Computed values

- gallium monoarsenide, Fe-on-Ga substitution, μ_tot(q = 0) = 5 μB, μ_tot(q = -1) = 4 μB: DD-r2SCAN (remark: such values missed their lab check) emission linewidth at 0 K for electron capture by the 0 charge state 0.10 eV, spectral width of the emission at T = 0 K (h⁺ capture, initial q = -1) 0.10 eV
- amorphous In2O3, In atom (bonded to 6 O at 2.11 to 2.28 Å), defect-free, melt-quenched sample 5: r²SCAN (remark: such values missed their lab check, which had only other elements; a learned potential made the glass) ¹¹⁵In quadrupolar coupling constant C_Q -171 MHz, EFG tensor asymmetry 0.52
- a single S adatom on bare GaN(10-10): PBEsol (remark: the same calculation in r2SCAN+rVV10 missed its lab check on barriers; the program warned about an electronic state; assumes that the spin changes freely along the path) E_a for hopping along the second-fastest diffusion direction 1.812 eV
- cubic elemental tantalum in Im-3m, no. 229, migration of the S interstitial: r²SCAN (remark: not checked against measurements) 3D migration energy barrier E_m without zero-point correction 1.20 eV, ZPE-corrected migration barrier for 3D diffusion 1.18 eV
- pristine C54 TiSi2(001), C atom (in C6O5W; bonded to O and W; C-O 1.18 Å, C-W 1.99 Å; one of 3 alike) of reacted W(CO)6 (split into C6O5W (on Si and Ti) and O (on Si and Ti)), areal coverage of 0.64 per square nanometer: RPBE ΔSCF on r2SCAN+rVV10 geometries (remark: its lab check passed, but had no case like this; the thin slab distorts; the surface is metastable, as it has a lower form; other products may be lower) C 1s binding energy (referenced to the Fermi level, calibrated to one measured line) 285.80 eV
- a 6-atom Nb cluster on bare α-Al2O3(0001), lowest form found, unreacted with the surface: r2SCAN+rVV10 (remark: this method missed its lab check) binding energy per atom relative to isolated adatoms (positive = bound) 1.67 eV, ΔE for detaching one adatom to infinite separation on the surface 1.86 eV, formation energy per metal atom (reference: bulk metal) 1.91 eV, energy released per atom on forming the adsorbed cluster from free gas-phase atoms (positive if exothermic) 4.85 eV, E_frag (4 + 2 atoms, fragments adsorbed) 2.73 eV, E_frag (3 + 3 atoms, fragments adsorbed) 2.45 eV
- SiC in P63mc, C vacancy at the C core of the Frank partial of vacancy type, 4H polytype, Burgers vector 1/4[0001], line along ⟨11-20⟩, fault plane (0001), lowest core structure found, one defect per 12.3 Å of line: r²SCAN (remark: not checked against measurements) ε(+1/0) − E_VBM,bulk at the core 0.84 eV, ε(+2/+1) − E_VBM in the bulk 1.21 eV, ε(+1/0) − E_VBM in the bulk 1.41 eV, ε(0/-1) − E_VBM in the bulk 2.30 eV, ε(-1/-2) − E_VBM in the bulk 2.31 eV
- amorphous Hf2Si2O5N2, reaction Hf-O + NH3 → Hf-NH2 + H-O of one molecule with one Hf-O bond, at one 2.33 Å bond picked as typical, with the attacked Hf bonded to 5 O and 2 N, and the leaving O to 1 Si and 2 Hf at angles of 87° and 108° to the bond: r2SCAN on r2SCAN+rVV10 geometries (remark: not checked against measurements; a learned potential made the glass; other bonds change too; the search is unsure in glasses with a metal) encounter complex energy relative to the infinitely separated molecule and glass 0.45 eV
- quartz (silicon(IV) oxide) in P3_221, no. 154, complex formed by an Al-on-Si substitution and a Zr-on-Si substitution, charge state 0, C1 symmetry: HSE06 at r2SCAN's lattice ⟨d(Al–O)⟩ over 3 O neighbors of the defect Al 1.709 Å
- the aqueous conversion of [Ca(C5H7O2)(OH)(H2O)3] (distorted octahedral, singlet, ligand bound by 2 carbonyl O) to [Ca(C5H7O2)(OH)(H2O)2] (trigonal bipyramidal, singlet, ligand bound by 2 carbonyl O), balanced by liquid water; ligand, in any protonation state: acetylacetonate: r2SCAN-D4/SMD//B3LYP-D4 with no outer waters (remark: not checked against measurements) standard free energy change ΔG° at 25 °C 19.1 kJ mol⁻¹
- reaction AlI3* → AlI2* + I* on Al-terminated γ-TiAl(110) precovered with 8.8 Cl per nm², surface cell area 1.37 nm²: harmonic transition-state theory on rev-vdW-DF2 (remark: this method missed its lab check on clean surfaces' barriers; the surface itself rearranges; the layer rearranges into a higher form than its reference, and a lower one may exist; the layer has a lower arrangement that the search missed; the search may have missed a lower arrangement of the layer; may include a further rebuilding of the surface; the layer is metastable; may be too fast, as any rise to the separated fragments isn't counted) log10 k_f(200 °C) in s⁻¹ 6.2, log10 k_f(300 °C) in s⁻¹ 7.3, log10 k_f(400 °C) in s⁻¹ 8.1
- the reaction Hf(CH3)(Cp)* → Hf(CH3)* + (Cp)* on Si-terminated HfSi(210) (axes b < c < a): r2SCAN+rVV10//rev-vdW-DF2 (remark: this method puts whole depositions too far uphill) energy of reaction with all species adsorbed separately 1.73 eV
- initially bare Rh(111), after adsorbing 5.4 Cl per nm², removal of one surface atom as Rh(g), 0.75 nm² cell: rev-vdW-DF2//r2SCAN+rVV10 (remark: not checked against measurements; an upper bound; r2SCAN+rVV10's magnetism here may be an artefact) lowest removal energy found among the sites, with any ligands supplied by the surface 6.92 eV
- Si diffusion along the Σ7 (321)[-111] symmetric tilt grain boundary in bcc W: RPBE (remark: the same calculation in r2SCAN missed its lab check) Q along [-111] (formation + migration) 0.73 eV, Q along [1-45] (formation + migration) 4.30 eV, minimum activation energy over directions, referenced to bulk diffusion -3.95 eV, activation enthalpy of s·δ·D_gb relative to volume diffusion, lowest-energy direction -5.15 eV
- aluminium nitride, Co-on-Al substitution, charge +1, spin 5/2, about C3v symmetry, nucleus: Co with 4 N at 1.90 Å, part of the defect and with the most spin: r2SCAN on HSE06 geometries (remark: not checked against measurements) ⁵⁹Co NQCC 11.9 MHz
- monoclinic hafnium(IV) oxide in P2_1/c, no. 14, complex formed by a Ba-on-Hf substitution and the H interstitial, lowest formation energy configuration for each q: HSE06 (remark: not checked against measurements) defect relaxation volume in charge state -3 at E_F = E_VBM 21.5 Å^3, Ω_rel for q = -3 with E_F at the conduction-band minimum 21.4 Å^3, strain derivative of the defect formation energy, dE_f/dε, for biaxial tension in the (001) plane, q = -3, E_F at the VBM -394 meV/%, strain coefficient of the formation energy for uniaxial stress along [100], tension positive, charge state q = -3, E_F = VBM -196 meV/%